DFT results

Ta₂TiCN₂ in P3̄m1 was studied in AM05, where its atomic volume equals 10.3 Å3/atom.
Within SevenNet-l3i5 (machine-learned potential), ilmenite-type nickel titanium trioxide (-1% [0001] uniaxial strain) (remark: not the ground state) is found to have a lowest zone-center optical phonon frequency (negative if imaginary) of 169.3 cm^-1.
Nb₂VC₂ in Immm was studied in HSE06, where its calculated energy band gap equals 0.00 eV.
LuMgTi4Co6 in I4/mmm was studied in r²SCAN (remark: doubtful), where its volumetric mass density equals 7.330 g/cc, its mean NN distance equals 2.559 Å, its cell parameter a equals 4.263 Å, its c equals 18.55 Å and its average of the 14 shortest interatomic distances from the Mg site equals 2.903 Å.
ZnCu₂GeTe₂Se₂ in P1 was studied in LDA (remark: doubtful: it includes the strain energy of another functional's geometry), where its energy of mixing ΔE_mix (reference states: Cu₂ZnGeTe₄ and Cu₂ZnGeSe₄, both in space group I4̄) equals 11.77 meV atom⁻¹.
Within HISS+SOC, ReMo₂SSe₅ in Cm (under biaxial strain of -0.8% in the (001) plane) is found to have an electronic DOS in a window of about ±0.2 eV centered on the Fermi energy of 0.376 states/eV per atom.
CuAgAl10 in C2/m was studied in MACE-MPA-0 (machine-learned potential), where its formation enthalpy equals -0.02 eV/atom.
Within PBEsol, Sn₆SiGe₅ in Cm (remark: doubtful: it relaxed to a cell whose proportions differ from the given one's by over 8%) is found to have an incompressibility of 54 GPa.
Within r²SCAN+SOC, CuTi2P3 in P-4m2 is found to have an atomic volume of 14.5 Å3/atom.
Within r²SCAN, ordered In₀.₃₇₅Ga₀.₆₂₅P₀.₂₅As₀.₇₅ in R3m is found to have a calculated energy band gap of 0.30 eV.
Si₃Te₄ in R3̄m was studied in r²SCAN+rVV10, where its calculated energy band gap equals 0.00 eV.
Sr3Ca3SnS8 in R-3m (+1.5% uniaxial strain along [11-20]) was studied in PBEsol (remark: doubtful), where its low-frequency dielectric constant equals 11.2.
ordered In₀.₅Al₀.₅P₀.₅Sb₀.₅ in Pmm2 (at p = 0.5 GPa) was studied in PET-MAD-S 1.6 (machine-learned potential), where its atomic volume equals 27.0 Å3/atom.
Within PBEsol, KPd2P2 in I4/mmm is found to have a formation enthalpy of -0.47 eV/atom.
Within PET-OMAD-S (machine-learned potential), NbGaSr₂O₆ in I4/m (remark: without LO-TO splitting) is found to have a highest optical phonon frequency at Γ of 809 cm^-1.
Within SG4, ordered Sn₀.₂₅Si₀.₇₅ in P3̄m1 (remark: without LO-TO splitting) is found to have a highest optical phonon frequency at Γ of 470 cm^-1.
Within PBEsol, Zn₃CaSeTe₃ in R3m (under biaxial strain of -1.6% in the (0001) plane) is found to have an energy difference ΔE with respect to the unstrained lattice of 4.010 meV atom⁻¹ and a mean in-plane stress (negative in compression) of -1.389 GPa.
BaSrAg2Zn2 in P-3m1 was studied in MS-B86bl, where its atomic volume equals 28.0 Å3/atom.
Within PBEsol, Ni₄AuPdRh₂Ge₄ in I4mm (under biaxial strain of +1.6% in the (001) plane) (remark: without LO-TO splitting) is found to have a highest optical phonon frequency at Γ of 307 cm^-1.
Within PBEsol+D3, AgLiSO₄ in I4̄ (remark: without LO-TO splitting) is found to have a highest optical phonon frequency at Γ of 1049 cm^-1.
Within r²SCAN, AgHf in Pmma is found to have an atomic volume of 19.2 Å3/atom.
WBaSe₄ in I4₁/amd was studied in PBEsol, where its atomic volume equals 34.9 Å3/atom.
Within HSE06, SbAlO₂S in P4mm is found to have a calculated energy band gap of 2.05 eV.
Within PBEsol, Sn₂Al₃CuY₃ in P6̄2m is found to have an electronic DOS in a window of about ±0.2 eV centered on the Fermi energy of 0.483 states/eV per atom, a Voigt–Reuss–Hill shear modulus of 47.58 GPa, a Hill-averaged Young's modulus of 119.0 GPa, an elastic stiffness c11 of 124.6 GPa, an elastic stiffness c12 of 52.93 GPa and an elastic stiffness c13 of 54.77 GPa.